F-terminated β-Ga2O3(010) (11.6 F/nm²), reaction Ga* + F* + Hhfac(g) → Ga(hfac)* + HF(g) at a top Ga atom (originally bonded to 3 F and 2 O), surface area of 1.37 nm² per cell by rev-vdW-DF2//r2SCAN+rVV10 (remark: not checked against measurements; a state may be metastable; the surface is metastable, as it has a lower form) => reaction energy for uptake of the ligand -0.43 eV
amorphous HfF4, reaction HfI3* + F* + SiI4(g) → HfI4* + SiFI3(g) at a top Hf atom (originally bonded to 6 F), 1.39 nm² cell by HSE06-D3(BJ)//r2SCAN+rVV10 (remark: not checked against measurements; a state may be metastable; one site of one small amorphous model) => reaction energy for uptake of the ligand 0.42 eV
SnF4(001) slab, reaction Sn(acac)* + F* + Sn(acac)2(g) → Sn(acac)2* + SnF(acac)(g) at a top Sn atom (originally bonded to 6 F), surface area of 1.65 nm² per cell by HSE06-D3(BJ)//r2SCAN+rVV10 (remark: not checked against measurements) => reaction energy for uptake of the ligand -0.06 eV
unmodified (-111) face of monoclinic-phase HfO2, reaction Hf(OCH3)* + CH3OH(g) → Hf(OCH3)2* + H* (on O) at a top Hf atom (originally bonded to 6 O), surface area of 1.31 nm² per cell by RPBE//r2SCAN+rVV10 (remark: not checked against measurements) => reaction energy for uptake of the ligand -0.49 eV
fluorinated α-Al2O3(0001), with 15.3 F per nm², reaction Al(OCH3)2* + F* + CH3OH(g) → Al(OCH3)3* + HF(g) at a top Al atom (originally bonded to 3 O and 3 F), 1.37 nm² cell by RPBE//r2SCAN+rVV10 (remark: not checked against measurements; a state may be metastable) => reaction energy for uptake of the ligand 0.98 eV
fivefold site on the (01-12) surface of GaF3, reaction Ga(Me2amd)* + F* + H(Me2amd)(g) → Ga(Me2amd)2* + HF(g) (Me2amd = N,N'-dimethylacetamidinate) at a top Ga atom (originally bonded to 5 F), surface area of 2.01 nm² per cell by ωB97M-V//r2SCAN+rVV10 (remark: not checked against measurements; a state may be metastable) => reaction energy for uptake of the ligand 0.70 eV
α-AlF3(01-12) at its fivefold site, reaction Al* + F* + HBr(g) → AlBr* + HF(g) at a top Al atom (originally bonded to 5 F), 1.92 nm² cell by r2SCAN+rVV10 (remark: not checked against measurements; a state may be metastable) => reaction energy for uptake of the ligand 1.05 eV
β-ZrF4(-111), reaction Zr(OCH3)* + F* + Si(CH3)3(OCH3)(g) → Zr(OCH3)2* + SiF(CH3)3(g) at a top Zr atom (originally bonded to 6 F), 1.80 nm² cell by RPBE//r2SCAN+rVV10 (remark: not checked against measurements) => reaction energy for uptake of the ligand 0.13 eV
bare MgO(100) surface, reaction Mg(hfac)* + Hhfac(g) → Mg(hfac)2* + H* (on O) at a top Mg atom (originally bonded to 5 O), surface area of 1.41 nm² per cell by ωB97M-V//r2SCAN+rVV10 (remark: not checked against measurements; a state may be metastable; crowded by its periodic images) => reaction energy for uptake of the ligand -1.34 eV
InF3(01-12) slab, reaction In(py)* + pyridine(g) → In(py)2* (py = pyridine) at a top In atom (originally bonded to 6 F), surface area of 1.17 nm² per cell by r2SCAN+rVV10 (remark: not checked against measurements; a state may be metastable; crowded by its periodic images) => reaction energy for uptake of the ligand -0.74 eV
β-phase ZrF4(100), reaction Zr(CH3)3* + F* + Al(CH3)3(g) → Zr(CH3)4* + AlF(CH3)2(g) at a top Zr atom (originally bonded to 6 F), surface area of 1.54 nm² per cell by rev-vdW-DF2//r2SCAN+rVV10 (remark: not checked against measurements) => reaction energy for uptake of the ligand 0.86 eV
NiCl2(10-14), reaction Ni(SCH3)* + Cl* + CH3SH(g) → Ni(SCH3)2* + HCl(g) at a top Ni atom (originally bonded to 5 Cl), 1.44 nm² cell by r2SCAN+rVV10 (remark: not checked against measurements) => reaction energy for uptake of the ligand 0.12 eV